DFT results

- CsInBr3 [Imm2]: SevenNet-0 (machine-learned potential) modulus of rigidity (Hill average) 1.93 GPa, VRH Young's modulus 5.04 GPa, VRH Poisson's ratio 0.305, isotropic aggregate VP 1.436 km/s, transverse sound velocity vt of the polycrystalline aggregate 0.760 km/s, Debye temperature (elastic) 69.38 K